Calculated properties

Ag5Au2Bi (No. 71) | r²SCAN | electric field gradient V_zz at Au: 3.07 ×10²¹ V/m² | η of the EFG at Au: 0.90 | Au NQCC (absolute value): 40.6 MHz | highest zero-field quadrupole resonance frequency of the Au nuclei: 22.9 MHz
HfNb2Pd5Pt4 (No. 139) | r²SCAN | electric field gradient V_zz at Hf: -11.3 ×10²¹ V/m² | Hf NQCC (absolute value): 922 MHz | highest zero-field quadrupole resonance frequency of the Hf nuclei: 198 MHz
CrIrPd2 (No. 123) | r²SCAN | electric field gradient V_zz at Ir: -3.44 ×10²¹ V/m² | η of the EFG at Ir: 0.00
MgPtAl3 (No. 62) | r²SCAN | electric field gradient V_zz at Pt: -11.6 ×10²¹ V/m² | η of the EFG at Pt: 0.90
LaPtAl4Ge2 (No. 166) | r²SCAN | electric field gradient V_zz at Pt: -4.12 ×10²¹ V/m² | η of the EFG at Pt: 0.00
Ba2Ir3PtSn4 (P-4m2) | r²SCAN | electric field gradient V_zz at Pt: 17.6 ×10²¹ V/m² | η of the EFG at Pt: 0.00
Y5Pt2In4 (No. 55) | r²SCAN | electric field gradient V_zz at Pt: 32.3 ×10²¹ V/m² | η of the EFG at Pt: 0.37
BaIrInGe (P4/nmm) | r²SCAN | electric field gradient V_zz at Ir: 11.8 ×10²¹ V/m² | η of the EFG at Ir: 0.00
Mg6Ir2Pd (No. 164) | r²SCAN | electric field gradient V_zz at Ir: -3.62 ×10²¹ V/m² | η of the EFG at Ir: 0.00 | Ir NQCC (absolute value): 71.5 MHz | highest zero-field quadrupole resonance frequency of the Ir nuclei: 35.7 MHz
Sr5PtAg (No. 11) | r²SCAN | electric field gradient V_zz at Pt: 4.70 ×10²¹ V/m² | η of the EFG at Pt: 0.71
Hg3S2F2 (I213) | r²SCAN | electric field gradient V_zz at Hg: -54.0 ×10²¹ V/m² | η of the EFG at Hg: 0.32 | Hg NQCC (absolute value): 505 MHz | highest zero-field quadrupole resonance frequency of the Hg nuclei: 257 MHz
Sc3Ir2PdSn3 (No. 189) | r²SCAN | electric field gradient V_zz at Ir: 33.4 ×10²¹ V/m² | η of the EFG at Ir: 0.00